Calculated properties

ZnTe (F-43m), O on Te's site, neutral, O relaxed off the site, 1e20 defects/cm³ by HSE06 (partly with r²SCAN force constants) + T-matrix and Boltzmann transport (remark: the same calculation in r2SCAN missed its lab check) → mean phonon-defect scattering rate at 0.5 THz (mass perturbation only) 0.065 ns⁻¹, mean phonon-defect scattering rate at 1 THz (mass perturbation only) 1.1 ns⁻¹, mean phonon-defect scattering rate at 1.5 THz (mass perturbation only) 8.2 ns⁻¹, mean phonon-defect scattering rate at 2 THz (mass perturbation only) 31 ns⁻¹
zinc-blende InAs (F-43m), Co on In's site, charge -1, 3 unpaired electrons, no free-carrier scattering, 1e20 defects/cm³ by PBEsol (partly with r²SCAN force constants) + T-matrix and Boltzmann transport (remark: the same calculation in r2SCAN missed its lab check on dopants that give free carriers; leaves out scattering by the defect's spin or reorientation; the host's gap nearly or wholly closes in this functional) → mean phonon-defect scattering rate at 0.5 THz (mass perturbation only) 0.018 ns⁻¹, mean phonon-defect scattering rate at 1 THz (mass perturbation only) 0.48 ns⁻¹, mean phonon-defect scattering rate at 1.5 THz (mass perturbation only) 9.1 ns⁻¹, mean phonon-defect scattering rate at 2 THz (mass perturbation only) 19 ns⁻¹
Al1 As1, B atom occupying an As lattice site, charge state 0, 2 unpaired spins, defect concentration 1e20 cm⁻³ by PBEsol (partly with r²SCAN force constants) + T-matrix and Boltzmann transport (remark: the same calculation in r2SCAN missed its lab check; leaves out scattering by the defect's spin or reorientation; rough, as its electronic state depends on the k-points; sensitive to a small gap between the defect's levels) → mean phonon-defect scattering rate at 0.5 THz (mass perturbation only) 0.014 ns⁻¹, mean phonon-defect scattering rate at 1 THz (mass perturbation only) 0.23 ns⁻¹, mean phonon-defect scattering rate at 1.5 THz (mass perturbation only) 1.2 ns⁻¹, mean phonon-defect scattering rate at 2 THz (mass perturbation only) 4.7 ns⁻¹, mean phonon-defect scattering rate at 3 THz (mass perturbation only) 38 ns⁻¹, mean phonon-defect scattering rate at 4 THz (mass perturbation only) 85 ns⁻¹
Ge, substitutional Mn dopant, charge state 0, 3 unpaired spins, defect concentration 1e20 cm⁻³ by PBEsol (partly with r²SCAN force constants) + T-matrix and Boltzmann transport (remark: the same calculation in r2SCAN missed its lab check; leaves out scattering by the defect's spin or reorientation; from a small supercell, whose images affect the defect strongly; the host's gap nearly or wholly closes in this functional) → mean phonon-defect scattering rate at 0.5 THz (mass perturbation only) 0.00083 ns⁻¹, mean phonon-defect scattering rate at 1 THz (mass perturbation only) 0.015 ns⁻¹, mean phonon-defect scattering rate at 1.5 THz (mass perturbation only) 0.13 ns⁻¹, mean phonon-defect scattering rate at 2 THz (mass perturbation only) 0.97 ns⁻¹, mean phonon-defect scattering rate at 3 THz (mass perturbation only) 2.6 ns⁻¹, mean phonon-defect scattering rate at 4 THz (mass perturbation only) 0.56 ns⁻¹
diamond cubic Si (Fd-3m), K on Si's site, neutral, 1 unpaired electron, K relaxed off the site, 1e20 defects/cm³ by r²SCAN + T-matrix and Boltzmann transport (remark: this method missed its lab check; leaves out scattering by the defect's spin or reorientation; rough, as an atom is too loosely held to be harmonic) → mean phonon-defect scattering rate at 1 THz (mass perturbation only) 0.0041 ns⁻¹, mean phonon-defect scattering rate at 1.5 THz (mass perturbation only) 0.023 ns⁻¹, mean phonon-defect scattering rate at 2 THz (mass perturbation only) 0.084 ns⁻¹, mean phonon-defect scattering rate at 3 THz (mass perturbation only) 0.80 ns⁻¹, mean phonon-defect scattering rate at 4 THz (mass perturbation only) 5.7 ns⁻¹, mean phonon-defect scattering rate at 6 THz (mass perturbation only) 6.3 ns⁻¹
Al1 Sb1, Mo atom occupying an Al lattice site, 1 × 10^20 defects per cm^3, each with charge +1 and 2 unpaired electrons, no phonon scattering by free carriers by PBEsol (partly with r²SCAN force constants) + T-matrix and Boltzmann transport (remark: the same calculation in r2SCAN missed its lab check on dopants that give free carriers; leaves out scattering by the defect's spin or reorientation) → mean phonon-defect scattering rate at 0.5 THz (mass perturbation only) 0.029 ns⁻¹, mean phonon-defect scattering rate at 1 THz (mass perturbation only) 0.86 ns⁻¹, mean phonon-defect scattering rate at 1.5 THz (mass perturbation only) 18 ns⁻¹, mean phonon-defect scattering rate at 2 THz (mass perturbation only) 15 ns⁻¹, mean phonon-defect scattering rate at 3 THz (mass perturbation only) 3.8 ns⁻¹